Computed values

When gaseous InMe2(dmae) (name: (2-dimethylaminoethoxo)dimethylindium) is calculated with B2GP-PLYP-D3(BJ)//ωB97X-D3(BJ) (remark: not checked against measurements; the ion is at best metastable; a dipole-bound anion wouldn't show in this basis), the adiabatic electron affinity (the anion is rearranged) is -0.22 eV. We ran B2GP-PLYP-D3(BJ)//ωB97X-D3(BJ) on Ni(OH)⁻ formation by electron attachment to gas-phase NiO(OH) with loss of a neutral oxygen atom (remark: not checked against measurements; a ground state's spin is unsure) and found that its thermochemical threshold energy at 0 K is 2.73 eV. When a pair of neutral Co and Te atoms in vacuum (energies in the center-of-mass system, collision at zero impact parameter, lowest state found) is calculated with scalar-relativistic PBE0 (remark: not checked against measurements), the distance of closest approach (at 1000 eV) is 0.621 Å and the distance of closest approach (at 3000 eV) is 0.4477 Å. When N-decorated O vacancy near the interface of amorphous HfO₂ on amorphous InGa₃Zn₂O₈ (distance from interface 1 into the amorphous HfO₂: 5.8 Å) is calculated with r2SCAN meta-GGA (remark: one site in one model; includes a wider rearrangement of the stack; the same calculation in HSE06 missed its lab check), the transition level above valence band of amorphous InGa3Zn2O8 (+4/+2) is 1.41 eV. When the Feᵢ defect in gallium arsenide (charge q = 0, 2S = 2, n_def = 1×10²⁰ cm⁻³, T = 300 K, BTE-RTA) is calculated with HSE06 (partly with r2SCAN force constants) + T-matrix and Boltzmann transport (remark: the same calculation in r2SCAN missed its lab check; leaves out scattering by the defect's spin or reorientation), the phonon frequency (below which 50% of the heat is carried) is 1.5 THz and the phonon mean free path (below which 50% of the heat is carried) is 220 nm. We ran LC-ωPBE-D3(BJ)/SMD//B3LYP-D4 on H₃O⁺-assisted hydrolysis of Si(OH)₃–CH₃ (a cluster mimicking low-k organosilica) at the Si–C bond in water (1 M etchant, +3 explicit H2O, dissociative route) (remark: this method missed its lab check; the change with temperature is unreliable; probably too high, as the hydronium must stay beside the bond) and found that its log10 of the Eyring rate per bond in s⁻¹ (80 °C, 1 mol/L of etchant) is -15.4 and its log10 of the Eyring rate per bond in s⁻¹ (160 °C, 1 mol/L of etchant) is -12.0. When gaseous Si(nBu)F2 (name: butyldifluorosilicon) is calculated with ωB97M-V//ωB97X-D3(BJ), the adiabatic electron affinity is 1.74 eV. We ran r2SCAN with HSE06 band edges on Cu on Hf's site in HfZrO4 (P21) (an ordered alloy, in the growth that favours it most, with chemical potentials relative to the elements of -0.47 eV for Cu and -9.21 eV for Hf) (remark: not checked against measurements) and found that its formation energy with Fermi level at valence band top (charge -3) is 10.12 eV and its formation energy with Fermi level in mid gap is 0.62 eV.